{"formula": "amorphous oxide with a metal composition of In:Ga:Zn = 3:2:1", "case": "O atom (neighbours Ga at 1.81 Å (which has 4 O), In at 2.10 Å (5 O), In at 2.18 Å (5 O), In at 2.61 Å (6 O)), quenched sample no. 1, free of defects, convolved with a 1 eV broadening function, energies calibrated on the observed peak of ZnO", "xc": "r²SCAN with a full core hole", "remark": "such values missed their lab check; a learned potential made the glass", "O K-edge XANES onset energy at σ = 0.25 Mb [eV]": 531.92, "centroid energy of the O K-edge absorption spectrum between 528 and 548 eV [eV]": 538.75, "energy position of peak 1 of 4 in the O K-edge X-ray absorption near-edge structure [eV]": 533.8, "energy of the 2nd of 4 peaks in the O K-edge XANES [eV]": 536.9, "O K-edge XANES peak position (peak 3 of 4) [eV]": 540.5, "E_peak (O K-edge XAS, peak 4 of 4) [eV]": 543.2}
{"formula": "amorphous Al2O3 bearing 7.2 OH groups per square nanometer", "case": "C atom (bonded to H, 2 C and Zr; one of 5 alike) of intact adsorbed ZrCp(NMe2)3, areal coverage of 0.45 per square nanometer", "xc": "HSE06 ΔSCF on r²SCAN+rVV10 geometries", "remark": "its lab check passed, but had no case like this; one small patch, and a learned potential made the glass; the surface is metastable, as it has a lower form; at best metastable, as a reacted form is lower; a bond of the surface opens", "BE(C 1s) relative to E_vac of the surface prior to adsorption (single-line experimental calibration) [eV]": 290.37}